DFT results

HoIrF₇ (P2₁) by DFT (r2SCAN) → formation energy -2.93 eV per atom
CsCuAs (C2/m) by r²SCAN+rVV10 → formation energy -0.38 eV per atom
C13H14BrNO (P-1) by r²SCAN+rVV10 → formation energy -0.12 eV per atom
VNi₆Sb (P4/mmm) by DFT (r2SCAN) → formation energy -0.14 eV per atom